Relaxed structures from a DFT study of these cases:
- C on O's site with added H near the interface of amorphous HfO2 on amorphous In3GaZn2O8
- C on O's site near the interface of amorphous HfO2 on amorphous In3GaZn2O8

They can include metastable forms and reference structures, such as a clean host or a free molecule. Learned potentials proposed many of the starting structures, and made any amorphous part.

A periodic cell (CGa10HHf40In30O159Zn20, charge +5), relaxed in r2SCAN:
261
Lattice="11 0 0 0 11 0 0 0 26.6804" pbc="T T T"
O 5.231 3.344 0.025
In 1.709 9.27 0.197
O 4.341 5.833 0.357
O 5.014 0.022 0.522
Ga 0.82 4.081 0.738
O 3.421 8.294 0.764
In 9.628 1.853 0.925
O 10.483 5.444 0.918
Zn 4.949 1.813 1.163
O 0.349 7.807 1.176
O 7.04 5.477 1.389
O 7.435 9.67 1.482
Zn 6.93 7.535 1.582
In 9.603 9.413 1.797
O 0.66 10.249 1.814
In 1.86 0.966 1.917
O 0.558 2.628 1.941
Zn 5.737 4.159 1.932
In 4.781 9.525 1.944
O 1.932 5.017 2.002
Zn 7.197 0.512 2.11
In 3.642 6.557 2.14
O 8.808 7.448 2.279
O 9.239 0.433 2.433
O 6.415 2.342 2.403
In 8.829 5.232 2.362
Ga 0.688 6.401 2.384
O 3.507 2.098 2.576
O 9.096 3.19 2.803
O 5.334 7.671 2.84
O 3.023 10.404 3.009
Zn 3.048 3.844 3.243
O 4.644 4.993 3.349
O 2.053 7.267 3.35
O 5.694 10.782 3.422
In 1.435 9.178 3.511
O 10.559 5.741 3.685
Zn 7.536 2.5 3.925
In 10.921 3.524 3.945
Zn 4.131 0.783 3.951
O 10.34 9.226 4.019
O 7.916 5.541 4.34
In 9.891 0.302 4.443
O 0.635 1.411 4.388
In 9.188 7.392 4.485
In 5.857 6.411 4.587
O 7.875 0.664 4.807
O 1.952 3.815 4.905
O 7.232 8.009 4.952
In 6.628 9.905 5.047
O 7.193 3.065 5.748
O 3.945 6.746 5.682
O 2.02 8.98 5.728
O 3.497 1.047 5.758
O 9.915 3.743 5.768
In 1.745 2.003 6.031
Ga 8.167 4.618 5.952
H 0.324 9.987 6.064
O 4.82 9.579 6.187
In 2.688 5.229 6.297
C 1.335 9.808 6.415
O 6.295 5.418 6.454
O 9.723 7.777 6.51
O 9.942 0.313 6.633
Ga 3.637 8.261 6.6
In 7.908 1.334 6.878
Zn 5.591 3.499 6.907
Ga 4.499 0.203 7.04
Zn 9.286 9.528 7.12
O 7.434 10.178 7.062
O 5.774 1.486 7.29
O 1.736 10.432 7.409
O 3.806 3.999 7.53
O 1.055 5.505 7.477
O 8.695 5.168 7.72
In 10.607 4.006 7.763
O 1.009 2.308 7.939
Ga 9.111 6.941 7.993
Zn 6.193 6.292 8.068
O 9.088 2.377 8.255
O 2.982 7.966 8.281
In 10.61 0.744 8.664
O 7.501 7.632 8.737
O 4.542 10.519 8.784
Zn 1.481 6.691 8.949
In 6.618 9.698 8.884
O 6.202 3.647 8.996
O 9.913 9.758 8.996
Zn 5.637 1.644 9.296
O 10.418 6.933 9.318
Zn 2.123 2.115 9.543
In 2.701 9.678 9.506
O 7.202 0.593 9.601
In 4.29 4.396 9.592
In 8.129 3.662 9.665
O 5.307 6.347 9.785
O 10.215 4.235 9.901
O 1.538 0.279 9.993
O 3.985 2.285 10.03
O 2.648 5.641 10.214
Ga 10.517 8.694 10.337
O 1.358 8.177 10.524
O 10.135 1.139 10.637
Ga 9.858 5.919 10.837
O 6.373 9.115 10.874
In 7.04 7.14 10.951
O 8.059 5.35 11.123
In 3.814 7.186 11.112
O 1.633 2.854 11.294
O 9.137 7.766 11.327
In 8.223 0.735 11.352
O 3.61 9.268 11.439
O 8.335 2.806 11.677
In 10.526 2.991 11.697
Zn 0.683 0.404 11.785
Ga 5.217 10.1 11.884
O 4.093 4.17 12.049
In 3.82 2.078 12.148
In 2.006 4.779 12.086
O 10.855 9.651 12.089
O 5.59 0.9 12.225
O 10.886 5.257 12.224
O 5.468 6.851 12.502
In 1.373 8.336 12.791
Zn 8.023 4.289 12.92
O 2.672 6.645 12.976
O 7.933 10.563 12.987
O 10.799 1.484 13.188
In 9.192 8.82 13.192
Ga 4.995 5.214 13.271
O 2.611 0.924 13.373
O 5.218 9.844 13.744
O 6.356 4.118 13.754
O 1.277 3.929 13.942
O 10.754 7.485 13.858
O 7.777 7.631 14.036
Zn 5.944 8.012 14.091
Hf 6.43 0.43 14.352
O 9.234 4.519 14.391
Hf 10.987 5.569 14.417
Zn 3.346 10.404 14.393
O 2.315 8.742 14.63
Hf 1.231 2.028 14.682
Zn 9.893 0.69 14.836
O 5.172 1.917 15.038
O 4.325 5.357 14.987
O 8.165 0.37 15.402
Hf 3.178 7.052 15.44
O 0.608 10.932 15.356
Zn 8.304 6.719 15.609
O 10.532 2.428 15.682
O 4.955 8.005 15.719
Hf 5.837 3.906 15.763
O 1.512 5.941 15.807
O 2.511 2.366 16.2
O 10.004 5.933 16.247
O 5.914 10.793 16.217
O 7.494 2.756 16.297
O 3.163 10.709 16.308
Hf 9.264 3.834 16.448
O 6.963 5.442 16.38
Hf 1.398 9.73 16.746
Hf 4.367 1.217 16.883
O 7.68 7.958 17.05
O 4.698 3.403 17.325
O 2.55 7.861 17.279
Hf 5.859 8.951 17.274
Hf 7.828 0.909 17.355
O 10.843 8.283 17.371
O 0.163 4.131 17.58
Hf 0.665 6.398 17.668
O 9.54 10.691 17.653
Hf 2.037 3.317 17.897
O 9.263 2.103 18.211
O 8.642 4.643 18.206
O 5.984 1.294 18.327
Hf 9.089 8.811 18.348
Hf 7.102 6.024 18.368
O 5.351 7.402 18.459
O 7.28 10.052 18.541
O 1.334 10.677 18.493
O 4.537 9.935 18.55
O 3.389 1.893 18.676
O 2.219 5.182 18.695
O 0.916 2.148 19.109
Hf 10.518 0.576 19.244
Hf 10.081 3.692 19.439
O 6.007 4.822 19.363
Hf 3.659 8.172 19.434
Hf 5.263 3.011 19.461
O 10.713 5.88 19.497
O 8.385 7.191 19.488
O 1.542 7.728 19.738
O 10.055 9.494 19.998
Hf 2.543 0.69 20.117
Hf 5.946 10.743 20.072
O 6.853 2.426 20.506
Hf 1.574 5.778 20.633
O 4.546 1.061 20.743
O 9.847 1.954 20.686
O 8.747 4.514 20.742
O 3.665 6.581 20.675
O 2.755 9.724 20.757
O 5.124 9.061 20.929
O 0.668 0.199 21.008
O 0.517 3.996 21.029
Hf 9.333 6.358 21.148
O 4.327 3.698 21.166
Hf 0.742 9.079 21.195
O 7.381 10.692 21.409
O 2.33 1.942 21.732
O 0.153 6.977 21.875
Hf 7.514 3.476 21.988
Hf 0.341 2.148 22.073
O 8.048 7.618 22.084
Hf 4.441 5.492 22.237
O 6.452 5.205 22.394
O 2.302 5.595 22.53
Hf 3.942 9.148 22.609
Hf 4.18 2.17 22.676
Hf 8.237 9.524 22.662
O 2.001 8.559 22.826
O 10.252 9.401 22.791
O 4.225 0.045 23.129
O 8.894 5.394 23.106
O 6.229 2.354 23.271
O 8.946 2.603 23.261
O 4.837 7.381 23.293
O 0.651 0.664 23.719
O 4.106 4.063 23.674
O 0.473 3.247 23.811
Hf 7.282 6.602 23.785
Hf 1.419 6.847 23.783
O 7.292 8.647 24.273
O 8.646 10.897 24.271
Hf 9.757 4.177 24.505
O 3.261 1.86 24.596
Hf 7.568 1.683 24.665
Hf 10.541 10.264 24.668
O 6.157 0.19 24.95
O 10.988 5.893 24.865
O 3.726 9.205 24.884
O 5.794 5.824 25.019
O 2.845 6.293 25.059
O 0.597 8.478 25.225
Hf 4.146 0.124 25.258
Hf 1.207 1.909 25.257
O 8.057 3.502 25.474
O 8.453 6.31 25.534
Hf 3.864 4.375 25.637
Hf 4.523 7.408 25.606
Hf 7.314 9.864 26.067
O 10.847 0.596 26.174
O 10.613 3.157 26.203
O 2.179 3.525 26.299
Zn 6.954 4.857 26.252
Hf 10.151 7.097 26.253
O 9.311 9.087 26.261
O 2.384 0.334 26.51
O 7.936 0.953 26.649
O 6.04 8.32 26.615

A periodic cell (CGa10HHf40In30O159Zn20, charge +5), relaxed in r2SCAN:
261
Lattice="11 0 0 0 11 0 0 0 26.6804" pbc="T T T"
O 5.178 3.287 0.03
In 1.696 9.278 0.267
O 4.325 5.816 0.355
O 5.029 10.983 0.546
Ga 0.812 4.103 0.713
O 3.433 8.295 0.754
In 9.626 1.846 0.92
O 10.468 5.441 0.875
Zn 4.895 1.776 1.204
O 0.331 7.796 1.152
O 7.014 5.464 1.379
O 7.41 9.654 1.48
Zn 6.91 7.532 1.563
In 9.598 9.402 1.788
O 0.555 2.652 1.889
Zn 5.7 4.134 1.872
O 0.661 10.204 1.912
In 1.805 0.95 2.031
O 1.909 5.021 2.025
In 4.768 9.528 2.011
Zn 7.177 0.509 2.071
In 3.606 6.543 2.129
O 8.806 7.424 2.205
In 8.827 5.205 2.296
O 9.219 0.41 2.414
O 6.414 2.332 2.38
Ga 0.685 6.433 2.388
O 3.494 2.053 2.629
O 9.105 3.177 2.768
O 5.298 7.639 2.812
O 3.031 10.349 3.084
Zn 3.027 3.805 3.281
O 4.623 4.953 3.314
O 2.039 7.308 3.349
O 5.72 10.8 3.493
O 10.541 5.731 3.65
In 1.412 9.207 3.723
Zn 7.547 2.515 3.886
In 10.94 3.537 3.895
Zn 4.107 0.744 4.03
O 0.674 1.355 4.148
O 10.283 9.193 4.06
O 7.91 5.486 4.283
In 9.944 0.274 4.405
In 9.134 7.353 4.411
In 5.881 6.341 4.511
O 7.992 0.737 4.834
O 7.182 8.008 4.793
O 1.905 3.683 4.934
In 6.777 9.936 5.074
O 3.998 6.634 5.638
O 7.147 3.096 5.708
O 9.92 3.681 5.732
O 3.304 0.882 5.803
O 1.985 8.869 5.814
Ga 8.184 4.609 5.92
In 1.458 1.714 6.023
In 2.64 5.151 6.25
Ga 3.746 8.303 6.168
O 4.995 9.597 6.22
O 6.36 5.466 6.438
O 9.527 7.657 6.424
O 10.623 0.277 6.553
In 7.817 1.389 6.856
Zn 5.593 3.545 6.902
Zn 9.885 9.471 6.936
Ga 4.444 0.182 7.043
O 7.84 10.225 6.983
O 5.73 1.471 7.201
C 1.728 9.151 7.189
H 1.904 10.248 7.311
O 1.039 5.528 7.444
O 3.848 4.088 7.526
In 10.629 4 7.735
O 8.714 5.084 7.707
O 0.622 8.729 7.708
O 2.84 8.447 7.878
O 1.002 2.337 7.959
Zn 6.107 6.374 8.009
Ga 9.08 6.87 7.953
O 9.083 2.329 8.182
In 10.515 0.771 8.687
O 7.516 7.561 8.739
O 4.282 10.829 8.822
Zn 1.34 6.799 8.857
In 7.403 9.705 8.939
O 6.167 3.618 8.972
O 9.586 9.804 9.125
Zn 5.485 1.551 9.239
O 10.349 6.934 9.327
Zn 2.101 2.124 9.547
O 7.168 0.686 9.568
In 8.09 3.651 9.619
In 4.271 4.435 9.57
In 2.716 9.783 9.642
O 5.22 6.431 9.725
O 1.361 0.283 9.886
O 10.147 4.226 9.885
O 3.939 2.36 10.082
O 2.586 5.705 10.127
Ga 10.488 8.697 10.301
O 1.381 8.231 10.461
O 10.009 1.17 10.654
Ga 9.779 5.921 10.83
O 6.491 9.185 10.805
In 6.97 7.155 10.922
O 7.981 5.369 11.098
In 3.743 7.183 11.135
O 1.543 2.86 11.274
O 9.105 7.772 11.32
In 8.078 0.833 11.397
O 3.688 9.283 11.442
Zn 0.552 0.425 11.736
O 8.28 2.877 11.689
In 10.459 3.015 11.712
Ga 5.314 10.116 11.837
O 4.039 4.237 12.042
In 1.939 4.787 12.004
O 10.847 9.635 12.057
O 5.661 0.933 12.195
In 3.887 2.133 12.191
O 10.829 5.279 12.208
O 5.421 6.885 12.489
In 1.323 8.34 12.821
Zn 7.966 4.365 12.92
O 2.597 6.645 12.926
O 7.928 10.587 13.001
O 10.783 1.488 13.189
In 9.149 8.828 13.165
Ga 4.939 5.257 13.285
O 2.652 0.976 13.374
O 6.294 4.138 13.737
O 5.231 9.878 13.708
O 1.256 3.954 13.911
O 10.706 7.505 13.869
O 7.748 7.629 14.022
Zn 5.924 8.043 14.085
Hf 6.438 0.442 14.376
O 9.207 4.531 14.377
Hf 10.965 5.58 14.406
Zn 3.351 10.425 14.378
O 2.327 8.751 14.613
Hf 1.231 2.057 14.655
Zn 9.897 0.696 14.859
O 5.157 1.927 15.021
O 4.3 5.393 15.006
O 0.616 10.942 15.345
O 8.17 0.36 15.422
Hf 3.165 7.084 15.481
Zn 8.289 6.736 15.604
O 10.53 2.449 15.666
O 4.949 8.041 15.714
Hf 5.825 3.917 15.761
O 1.489 5.971 15.792
O 2.494 2.377 16.191
O 9.986 5.936 16.237
O 5.902 10.806 16.218
O 7.478 2.755 16.277
O 3.157 10.715 16.299
Hf 9.249 3.841 16.441
O 6.954 5.449 16.371
Hf 1.388 9.753 16.756
Hf 4.353 1.228 16.882
O 7.675 7.968 17.049
O 4.682 3.407 17.312
O 2.546 7.885 17.289
Hf 5.854 8.962 17.282
Hf 7.822 0.916 17.368
O 10.837 8.289 17.372
O 0.15 4.141 17.571
Hf 0.64 6.393 17.665
O 9.54 10.7 17.661
Hf 2.024 3.323 17.893
O 9.252 2.115 18.205
O 8.631 4.649 18.196
O 5.973 1.304 18.325
Hf 7.097 6.032 18.364
Hf 9.086 8.818 18.354
O 5.343 7.411 18.456
O 7.275 10.063 18.54
O 1.327 10.692 18.496
O 4.531 9.945 18.551
O 3.377 1.898 18.672
O 2.203 5.193 18.681
O 0.902 2.16 19.105
Hf 10.51 0.585 19.256
O 5.991 4.829 19.342
Hf 10.071 3.701 19.44
Hf 3.656 8.185 19.45
Hf 5.254 3.02 19.464
O 10.701 5.888 19.491
O 8.377 7.197 19.486
O 1.54 7.74 19.745
O 10.048 9.502 20.004
Hf 2.537 0.701 20.126
Hf 5.936 10.752 20.077
O 6.844 2.441 20.505
Hf 1.564 5.789 20.632
O 4.537 1.066 20.746
O 9.838 1.963 20.686
O 8.731 4.521 20.729
O 3.659 6.578 20.666
O 2.75 9.737 20.761
O 5.117 9.069 20.93
O 0.66 0.207 21.013
O 0.504 4.006 21.027
O 4.314 3.701 21.16
Hf 9.322 6.361 21.156
Hf 0.738 9.086 21.204
O 7.38 10.703 21.401
O 2.32 1.95 21.737
O 0.144 6.985 21.869
Hf 7.508 3.488 21.994
Hf 0.331 2.156 22.085
O 8.041 7.628 22.077
Hf 4.425 5.493 22.238
O 6.435 5.212 22.377
O 2.288 5.608 22.525
Hf 3.943 9.155 22.626
Hf 4.171 2.168 22.686
Hf 8.243 9.537 22.655
O 2.004 8.563 22.826
O 10.258 9.402 22.798
O 4.213 0.054 23.141
O 8.864 5.391 23.098
O 6.223 2.358 23.267
O 8.944 2.607 23.255
O 4.856 7.383 23.285
O 0.638 0.675 23.735
O 4.087 4.055 23.662
O 0.474 3.253 23.811
Hf 7.245 6.62 23.771
Hf 1.411 6.858 23.791
O 7.285 8.668 24.25
O 8.644 10.908 24.265
Hf 9.753 4.174 24.495
O 3.251 1.856 24.612
Hf 7.559 1.684 24.668
Hf 10.538 10.261 24.684
O 10.962 5.905 24.843
O 3.743 9.204 24.874
O 6.141 0.202 24.96
O 5.765 5.802 25.007
O 2.838 6.294 25.046
O 0.601 8.487 25.241
Hf 4.133 0.12 25.287
Hf 1.205 1.903 25.28
O 8.044 3.509 25.466
O 8.422 6.332 25.519
Hf 3.868 4.363 25.629
Hf 4.506 7.406 25.621
Hf 7.295 9.86 26.061
O 10.858 0.57 26.202
O 10.595 3.141 26.18
Zn 6.976 4.897 26.229
Hf 10.133 7.107 26.239
O 2.155 3.562 26.268
O 9.298 9.097 26.252
O 2.388 0.336 26.56
O 7.934 0.95 26.643
O 6.069 8.279 26.57

A periodic cell (CGa10HHf40In30O159Zn20, charge +7), relaxed in r2SCAN:
261
Lattice="11 0 0 0 11 0 0 0 26.6804" pbc="T T T"
O 5.263 3.375 0.026
In 1.705 9.268 0.214
O 4.337 5.844 0.374
O 4.995 0.061 0.566
Ga 0.837 4.067 0.77
O 3.425 8.32 0.805
In 9.666 1.839 0.908
O 10.507 5.451 0.937
Zn 4.969 1.861 1.152
O 0.327 7.844 1.213
O 7.037 5.461 1.379
Zn 6.918 7.499 1.537
O 7.413 9.652 1.472
In 9.585 9.374 1.775
In 1.947 0.976 1.857
O 0.673 10.305 1.872
Zn 7.188 0.543 1.974
O 0.591 2.604 1.983
Zn 5.744 4.169 1.979
O 1.931 5.044 2.016
In 4.835 9.545 1.965
In 3.634 6.584 2.147
In 8.826 5.21 2.338
O 8.779 7.42 2.28
O 9.213 0.414 2.392
O 6.431 2.354 2.434
Ga 0.679 6.416 2.399
O 3.538 2.13 2.581
O 9.122 3.179 2.816
O 5.35 7.686 2.847
O 3.078 10.414 3.052
Zn 3.039 3.868 3.229
O 4.633 5.016 3.36
O 2.041 7.279 3.397
In 1.447 9.198 3.509
O 5.803 10.833 3.466
O 10.546 5.741 3.692
Zn 4.209 0.825 3.928
Zn 7.611 2.432 3.921
In 10.908 3.555 3.982
O 10.312 9.182 3.972
In 10.048 0.258 4.274
O 7.88 5.527 4.325
In 9.177 7.354 4.466
O 0.565 1.55 4.59
In 5.862 6.431 4.551
O 1.947 3.898 4.9
O 8.156 0.669 4.971
O 7.248 8.009 5.031
In 6.755 9.937 5.044
O 3.902 6.819 5.585
O 3.535 1.119 5.715
O 7.12 3.038 5.727
O 9.857 3.809 5.794
O 1.799 9.138 5.781
Ga 8.1 4.601 5.931
In 1.863 2.153 6.099
O 4.87 9.642 6.139
In 2.654 5.33 6.257
Ga 3.555 8.415 6.297
O 6.221 5.399 6.417
O 9.728 7.628 6.511
O 0.132 10.485 6.503
C 1.33 10.049 6.6
In 7.765 1.39 6.946
Zn 5.495 3.501 6.853
Ga 4.407 0.199 7.04
Zn 9.433 9.388 7.121
O 7.669 10.213 7.08
O 5.69 1.484 7.317
O 3.71 3.997 7.486
O 1.029 5.505 7.48
O 2.121 10.519 7.476
In 10.579 3.988 7.761
O 8.576 5.088 7.765
O 0.983 2.292 7.979
Zn 6.207 6.272 8.03
Ga 9.047 6.854 7.993
O 3.159 7.96 8.107
O 9.174 2.217 8.192
H 3.905 7.442 8.478
O 7.466 7.635 8.716
O 4.579 10.5 8.793
In 10.654 0.754 8.855
In 6.67 9.73 8.856
O 6.156 3.665 8.966
Zn 1.346 6.607 9
O 9.956 9.781 8.961
Zn 5.552 1.628 9.323
O 10.333 6.889 9.332
O 7.188 0.662 9.549
In 2.723 9.744 9.542
Zn 2.09 2.16 9.609
In 8.081 3.641 9.649
In 4.241 4.411 9.564
O 5.143 6.47 9.657
O 10.129 4.189 9.895
O 1.503 0.313 10.054
O 3.95 2.316 10.09
O 2.594 5.621 10.2
O 1.394 8.2 10.242
Ga 10.534 8.678 10.316
O 10.042 1.08 10.77
Ga 9.766 5.905 10.858
In 6.971 7.174 10.934
O 6.404 9.171 10.861
O 7.962 5.372 11.099
In 3.704 7.176 11.183
O 1.52 2.86 11.315
O 9.108 7.796 11.299
In 8.075 0.759 11.391
O 3.599 9.274 11.442
O 8.255 2.833 11.669
In 10.437 2.969 11.776
Zn 0.69 0.409 11.885
Ga 5.211 10.093 11.898
O 4.031 4.2 12.073
In 1.931 4.752 12.091
O 10.929 9.581 12.056
O 5.638 0.898 12.189
In 3.886 2.105 12.243
O 10.807 5.253 12.228
O 5.403 6.857 12.475
Zn 7.97 4.323 12.936
O 2.547 6.652 12.921
In 1.322 8.348 12.969
O 7.918 10.544 13.012
In 9.145 8.81 13.173
O 10.771 1.465 13.253
Ga 4.953 5.23 13.299
O 2.6 0.921 13.361
O 6.298 4.103 13.738
O 5.199 9.858 13.751
O 10.669 7.496 13.913
O 1.232 3.932 13.963
O 7.738 7.566 13.98
Zn 5.927 8.02 14.096
Hf 6.438 0.42 14.404
O 9.217 4.466 14.386
Hf 10.945 5.563 14.444
Zn 3.339 10.424 14.441
Hf 1.211 2.032 14.719
O 2.354 8.714 14.72
Zn 9.902 0.639 14.924
O 5.135 1.897 15.011
O 4.306 5.371 15.017
O 8.167 0.3 15.441
O 0.634 10.894 15.356
Zn 8.265 6.722 15.606
Hf 3.198 7.054 15.587
O 10.527 2.397 15.73
O 4.98 8.018 15.734
Hf 5.831 3.886 15.77
O 1.479 5.977 15.813
O 2.503 2.369 16.218
O 5.898 10.796 16.242
O 7.471 2.704 16.269
O 9.96 5.904 16.251
O 3.152 10.71 16.346
O 6.965 5.41 16.382
Hf 9.23 3.806 16.468
Hf 1.392 9.72 16.801
Hf 4.36 1.216 16.913
O 7.683 7.95 17.053
O 4.71 3.381 17.329
Hf 5.865 8.948 17.311
Hf 7.823 0.881 17.389
O 2.589 7.871 17.364
O 10.851 8.257 17.392
O 0.14 4.124 17.588
Hf 0.617 6.35 17.693
O 9.555 10.675 17.669
Hf 2.013 3.3 17.924
O 9.238 2.09 18.227
O 8.622 4.617 18.217
O 5.979 1.283 18.351
Hf 7.093 6.011 18.382
Hf 9.092 8.794 18.366
O 5.351 7.388 18.469
O 1.329 10.671 18.527
O 4.542 9.928 18.578
O 7.286 10.042 18.558
O 3.379 1.89 18.697
O 2.196 5.174 18.693
O 0.893 2.137 19.125
Hf 10.505 0.56 19.278
O 5.996 4.814 19.376
Hf 5.262 3.003 19.484
Hf 10.063 3.675 19.461
O 10.696 5.864 19.515
O 8.379 7.175 19.495
Hf 3.655 8.163 19.463
O 1.537 7.717 19.776
O 10.047 9.48 20.019
Hf 2.541 0.683 20.146
Hf 5.94 10.737 20.101
O 6.846 2.417 20.528
O 9.831 1.943 20.705
Hf 1.57 5.768 20.654
O 3.662 6.555 20.678
O 4.542 1.053 20.765
O 8.733 4.505 20.753
O 2.755 9.717 20.779
O 0.662 0.191 21.03
O 0.507 3.985 21.041
O 5.126 9.052 20.956
O 4.324 3.687 21.185
Hf 9.326 6.345 21.166
Hf 0.741 9.067 21.216
O 7.392 10.69 21.419
O 2.325 1.936 21.755
O 0.149 6.957 21.895
Hf 7.513 3.466 22.008
Hf 0.332 2.14 22.088
O 8.042 7.602 22.093
Hf 4.439 5.483 22.251
O 6.45 5.193 22.411
O 2.302 5.584 22.544
Hf 3.937 9.144 22.63
Hf 4.178 2.166 22.694
Hf 8.24 9.509 22.664
O 1.996 8.552 22.845
O 10.253 9.382 22.807
O 8.892 5.375 23.121
O 4.234 0.041 23.151
O 6.232 2.344 23.296
O 8.955 2.589 23.274
O 4.816 7.373 23.314
O 0.654 0.655 23.729
O 4.101 4.056 23.693
O 0.481 3.24 23.827
Hf 7.282 6.585 23.799
Hf 1.417 6.837 23.792
O 7.292 8.631 24.275
O 8.648 10.877 24.287
Hf 9.76 4.168 24.517
O 3.265 1.85 24.616
Hf 7.576 1.67 24.672
Hf 10.552 10.25 24.67
O 10.989 5.88 24.875
O 3.715 9.201 24.904
O 6.163 0.175 24.98
O 5.791 5.82 25.03
O 2.834 6.275 25.081
O 0.602 8.465 25.246
Hf 4.154 0.115 25.269
Hf 1.216 1.907 25.256
O 8.078 3.479 25.497
O 8.458 6.303 25.549
Hf 4.513 7.401 25.608
Hf 3.856 4.381 25.651
Hf 7.327 9.831 26.044
O 10.857 0.587 26.182
O 10.638 3.162 26.225
Zn 6.919 4.8 26.25
Hf 10.155 7.078 26.257
O 9.319 9.073 26.267
O 2.205 3.488 26.351
O 2.385 0.31 26.507
O 6.03 8.319 26.605
O 7.941 0.947 26.666
